DFT results

PET-OMat-S (machine-learned potential) gives Ag1 Li2 Sn2 (space group I4₁/amd) a volume of 21.6 Å³/atom.